Q: What does LAK on r²SCAN geometries give for an In atom (bonded to 5 O; 3.00 Å from the defect) at an O vacancy (charge 0; the missing O was bonded to 1 In and 2 Ga; nearest metals Ga at 1.1 Å, Ga at 1.7 Å, In at 2.6 Å, In at 3.0 Å and Zn at 3.3 Å) in amorphous oxide with a metal composition of In:Ga:Zn = 2:1:1 (remark: such values missed their lab check, which had only other elements; a learned potential made the glass)?
A: The quadrupole coupling C_Q of ¹¹⁵In is -187 MHz.

Q: What does HSE06 on r²SCAN geometries give for an In atom (bonded to 6 O at 2.13 to 2.42 Å) in amorphous In-Ga-Zn oxide (In:Ga:Zn = 10:1:1) (defect-free, quenched sample 6) (remark: such values missed their lab check, which had only other elements; a learned potential made the glass)?
A: The quadrupole coupling C_Q of ¹¹⁵In is -189 MHz.

Q: What does HSE06 on r²SCAN geometries give for an In atom (bonded to 5 O; to 6 O without the defect; 2.47 Å from the defect) at an O vacancy (charge +2; the missing O was bonded to 4 In; nearest metals In at 2.3 Å, In at 2.3 Å, In at 2.5 Å, In at 2.7 Å and Ga at 3.8 Å) in amorphous ternary oxide containing indium and gallium in a mole ratio of 2 to 1 (remark: such values missed their lab check, which had only other elements; a learned potential made the glass)?
A: The quadrupole coupling C_Q of ¹¹⁵In is 233 MHz.

Task: estimate the r2SCAN result for an In atom (bonded to 5 O at 2.05 to 2.42 Å) in amorphous oxide with a metal composition of In:Ga:Zn = 2:3:1 (defect-free, quenched sample 4) (remark: such values missed their lab check, which had only other elements; a learned potential made the glass).
Answer: quadrupole coupling C_Q of ¹¹⁵In 318 MHz and field-gradient asymmetry η 0.72